- tantalum nitride (Ta2N) (P-31m, #162), Ar interstitial migration, maximum over directions in the (001) plane, p(Ar) = 1 bar, assuming infinite dilution and no compound formation: r2SCAN + harmonic transition-state theory (remark: not checked against measurements; the lowest interstitial has a host atom off its site, which may take a high barrier to reach; in the undisturbed crystal it would dissolve less, bind to vacancies more strongly and perhaps move faster; the small cell strains the saddle, raising its energy) log10 P (permeability in atoms/m/s, T = 100 °C) -158.8, log10 P (permeability in atoms/m/s, T = 400 °C) -81.5, log10 P (permeability in atoms/m/s, T = 800 °C) -45.6
- Ti2N (P42/mnm), S migration by the interstitial mechanism, at rest S takes a site of N and pushes that atom out, in the fastest direction, along [001], under 1 bar of S2, as if the solution stayed dilute and no compound formed: RPBE + harmonic transition-state theory on rescaled r2SCAN geometries and vibrations (remark: not checked against measurements; the lowest interstitial has a host atom off its site, which may take a high barrier to reach; in the undisturbed crystal it would dissolve less, bind to vacancies more strongly and perhaps move faster; one saddle of the network is mostly a move of host atoms, with an assumed prefactor; reaching this path from the most stable site may cost more; beyond the dilute limit, so only a formal value) log10 P (permeability in atoms/m/s, T = 100 °C) 11.5